{"formula": "LuOF", "sg": "R-3m", "case": "(0001)-oriented surface, 12.4 Å thin film", "xc": "LDA (VWN)", "remark": "doubtful: it includes the strain energy of another functional's geometry", "γ_surf [J m⁻²]": 1.42}
{"formula": "Pb4SnSe5", "sg": "R-3m", "case": "(11-20) surface, 8.6 Å film", "xc": "DFT-PBEsol", "γ_surf [J m⁻²]": 0.35}
{"formula": "VNiP", "sg": "F-43m", "case": "(110)-oriented surface, 5.7 Å thin film", "xc": "PET-OMat-S (machine-learned potential)", "γ_surf [J m⁻²]": 1.26}
{"formula": "SrZrO3", "sg": "Pnma", "case": "(100) surface, 11.6 Å film", "xc": "rigid-ion Morse (force field)", "γ_surf [J m⁻²]": 1.88}